crystal	symmetry	functional	result
C₅H₉NS₂	P1̄	r²SCAN+rVV10 shifted to the HSE06 gap	refractive index (589 nm, 20° from c) 1.65; real part of the refractive index at 589 nm with the electric field 41° off the b axis 1.84; real part of the refractive index at 589 nm with the electric field 54° off the b axis 2.01
BaCa₂F₇	C2/m	DFT (r2SCAN)	conduction-band density-of-states effective mass 15 m_0; 300 K effective density of conduction-band states N_C 1.4e+21 cm⁻³; hole mass 3.7 m_0; hole density-of-states effective mass 4.3 m_0; valence-band effective DOS at 300 K 2.2e+20 cm⁻³; ΔE to next VB (same spin) 0.05 eV